Simulation summary

We ran HSE06 on a defect pair of F in an interstitial position and a substitutional Al impurity at the Zr site in m-zirconium(IV) oxide (charge -1, spin 1/2, about C1 symmetry, nucleus: Zr with 7 O at 2.09 to 2.29 Å and 1 F at 2.15 Å, 2.21 Å from the atom with the most spin) (remark: this charge is never the stable one; the isotropic part lacks core polarization) and found that its axial ⁹¹Zr hyperfine coupling b (A∥ = a + 2b) is 0.78 MHz.
When S on O's site in HfZrO4 in Pc (polar orthorhombic phase, Hf and Zr in alternate (001) planes, charge -1, spin 1/2, on the O site with 1 Hf and 2 Zr at a mean 2.11 Å, about C1 symmetry, nucleus: Zr with 7 O at 2.01 to 2.34 Å, 3.83 Å from the atom with the most spin) is calculated with r2SCAN on HSE06 geometries (remark: hardly checked against measurements for such a metal; the orbital term is left out, and may be large; the isotropic part lacks core polarization; in a test radical the isotropic part was over 25% off the all-electron value), the axial ⁹¹Zr hyperfine coupling b (A∥ = a + 2b) is 0.94 MHz.